Calculated properties

According to DFT (PBEsol), the band of the O-H stretch of hydrogen-bonded OH bonded to two Zr (the lower in wavenumber of 2 such; one mode per cell) at the reacting site after the step O-H* + SiMe3(NMe2) → O-SiMe3* + HNMe2 on hydroxylated (001) surface of monoclinic ZrO2 with 7.5 bridging OH groups per nm² (slab model with a cell area of 1.1 nm²) (remark: the product may have lower forms) has an average length of the bonds undergoing the stretching vibration of 1.007 Å.
At the rev-vdW-DF2 level, the band of the Si-H stretch of SiH bonded to two N and O (one mode per cell) at the reacting site after the step O-SiMe3* + SiH(NMe2)3 → O-SiH(NMe2)2* + SiMe3(NMe2) (earlier: SiMe3(NMe2) binds at O-H and loses NMe2 as HNMe2) on alpha-cristobalite SiO2 (101) surface carrying 4.9 × 10¹⁴ single silanols/cm² (slab model with a cell area of 1.6 nm²) (remark: the product may have lower forms) shows an average length of the bonds undergoing the stretching vibration of 1.486 Å.
At the rev-vdW-DF2 level, the band of the O-H stretch of hydrogen-bonded OH bonded to two Al (2 modes per cell) at the reacting site before the step O-H* + HfBr4 → O-HfBr3* + HBr on hydroxylated α-Al2O3(0001), with 15.3 bridging OH per nm² (1.4 nm² cell) shows an average length of the bonds undergoing the stretching vibration of 0.986 Å.
According to r2SCAN+rVV10, the band of the Ge-S stretch of SH bonded to Ge (4 modes per cell) on SH/H-terminated Ge(100)-(2×1) (one of each per dimer, all SH on the same side of the dimer row) (slab model with a cell area of 1.3 nm²) has an average length of the bonds undergoing the stretching vibration of 2.247 Å and a longitudinal Cartesian force constant between the bonded atoms of 10.2 eV/Å².